## trigonal AsCaIrO$_{6}$ in #163
r2SCAN shifted to the HSE06 gap results
real part of the refractive index at 589 nm with the electric field perpendicular to c: 0.73
real part of the refractive index for E ∥ c at 589 nm: 2.48

## monoclinic GeNa$_{2}$Rh$_{2}$S$_{6}$ in #12
r2SCAN shifted to the HSE06 gap results
refractive index along c* at a wavelength of 589 nm: 2.67
index of refraction for b-polarized light (589 nm): 3.35
refractive index n$_{a}$ at 589 nm: 3.40

## orthorhombic BiMgSbSr$_{2}$ in #36
r2SCAN+rVV10 shifted to the HSE06 gap results
refractive index n$_{a}$ at 589 nm: 4.29
index of refraction for b-polarized light (589 nm): 3.95
real part of the refractive index for E ∥ c at 589 nm: 3.80

## triclinic C$_{16}$H$_{30}$CrO$_{4}$P$_{2}$ in #2
r2SCAN+rVV10 shifted to the HSE06 gap results
n(589 nm) at 46° from the a axis: 1.71
refractive index at 589 nm in a direction 6° from the b axis: 1.87
n(589 nm) at 44° from the a axis: 1.89

## MgIn2VO6 in P1
r2SCAN+U shifted to the HSE06 gap results
refractive index n for 589 nm light polarised at 46° to the c axis: 2.06
refractive index at 589 nm in a direction 12° from the b axis: 2.14
n(589 nm) at 26° from the a axis: 2.21

## trigonal Cl$_{6}$NiRbRh in #149
r2SCAN+U+rVV10 shifted to the HSE06 gap results
real part of the refractive index at 589 nm with the electric field perpendicular to c: 1.93
real part of the refractive index for E ∥ c at 589 nm: 1.86

## triclinic AgBrF$_{5}$ in #2
r2SCAN+rVV10 shifted to the HSE06 gap results
n(589 nm) at 34° from the a axis: 1.76
refractive index at 589 nm in a direction 16° from the b axis: 2.01
refractive index n for 589 nm light polarised at 37° to the c axis: 3.41

## monoclinic C$_{2}$KO$_{6}$Tb in #15
r2SCAN shifted to the HSE06 gap results
refractive index n for 589 nm light polarised at 25° to the c axis: 1.56
n(589 nm) at 46° from the a axis: 1.69
index of refraction for b-polarized light (589 nm): 1.69

## tetragonal Br$_{4}$Na$_{2}$Pt in #139
r2SCAN+rVV10 shifted to the HSE06 gap results
real part of the refractive index at 589 nm with the electric field perpendicular to c: 2.07
real part of the refractive index for E ∥ c at 589 nm: 1.76

## Ba5Er2Al2ZrO13 in P63/mmc
r2SCAN shifted to the HSE06 gap results
real part of the refractive index at 589 nm with the electric field perpendicular to c: 1.88
real part of the refractive index for E ∥ c at 589 nm: 1.92

## trigonal MoO$_{8}$P$_{2}$ in #164
r2SCAN+rVV10 shifted to the HSE06 gap results
real part of the refractive index at 589 nm with the electric field perpendicular to c: 2.73
real part of the refractive index for E ∥ c at 589 nm: 2.58

## monoclinic CrMn$_{2}$O$_{12}$P$_{3}$ in #15
r2SCAN+U shifted to the HSE06 gap results
n (λ = 589 nm, E nearly ⊥ ab): 1.93
index of refraction for b-polarized light (589 nm): 1.97
n(589 nm) at 3° from the a axis: 2.00

## tetragonal AuC$_{2}$Rb in #123
r2SCAN shifted to the HSE06 gap with spin–orbit coupling results
real part of the refractive index at 589 nm with the electric field perpendicular to c: 1.76
real part of the refractive index for E ∥ c at 589 nm: 2.72

## tetragonal F$_{2}$K$_{3}$Np$_{2}$O$_{5}$ in #139
r2SCAN shifted to the HSE06 gap results
real part of the refractive index at 589 nm with the electric field perpendicular to c: 2.10
real part of the refractive index for E ∥ c at 589 nm: 1.82

## trigonal Ga$_{2}$NiS$_{4}$ in #164
r2SCAN+rVV10 shifted to the HSE06 gap results
real part of the refractive index at 589 nm with the electric field perpendicular to c: 2.68
real part of the refractive index for E ∥ c at 589 nm: 2.70

## monoclinic C$_{14}$H$_{12}$Cl$_{4}$Sn in #15
r2SCAN+rVV10 shifted to the HSE06 gap results
index of refraction for b-polarized light (589 nm): 1.83
n (λ = 589 nm, E nearly ⊥ ab): 1.96
n(589 nm) at 5° from the a axis: 2.02

## tetragonal Ag$_{2}$CdCl$_{4}$ in #121
r2SCAN+rVV10 shifted to the HSE06 gap results
real part of the refractive index at 589 nm with the electric field perpendicular to c: 1.86
real part of the refractive index for E ∥ c at 589 nm: 1.91

## trigonal Cl$_{8}$Cs$_{3}$LiMg$_{2}$ in #164
r2SCAN+rVV10 shifted to the HSE06 gap results
real part of the refractive index at 589 nm with the electric field perpendicular to c: 1.63
real part of the refractive index for E ∥ c at 589 nm: 1.65

## tetragonal F$_{6}$LiPdRb$_{2}$ in #139
r2SCAN shifted to the HSE06 gap results
real part of the refractive index at 589 nm with the electric field perpendicular to c: 1.66
real part of the refractive index for E ∥ c at 589 nm: 1.63

## Ac(OH)2I in P21/m
r2SCAN+rVV10 shifted to the HSE06 gap results
RI at 589 nm (almost normal to the bc plane): 2.00
index of refraction for b-polarized light (589 nm): 2.01
refractive index n for 589 nm light polarised at 9° to the c axis: 2.05

## Ca2Ta2O7 in Cmc21
r2SCAN shifted to the HSE06 gap results
refractive index n$_{a}$ at 589 nm: 2.03
index of refraction for b-polarized light (589 nm): 2.03
real part of the refractive index for E ∥ c at 589 nm: 2.06

## VO2F in P1
r2SCAN shifted to the HSE06 gap results
n(589 nm) at 36° from the a axis: 2.06
refractive index at 589 nm in a direction 19° from the b axis: 2.26
refractive index n for 589 nm light polarised at 17° to the c axis: 2.53

## rhombohedral LiPuS$_{2}$ in #166
r2SCAN shifted to the HSE06 gap results
real part of the refractive index at 589 nm with the electric field perpendicular to c: 3.23
real part of the refractive index for E ∥ c at 589 nm: 2.51

## (NH3OH)2TiF6·2H2O in P21/c
r2SCAN+U+rVV10 shifted to the HSE06 gap results
refractive index n at 589 nm for polarisation normal to (100): 1.50
index of refraction for b-polarized light (589 nm): 1.52
real part of the refractive index for E ∥ c at 589 nm: 1.55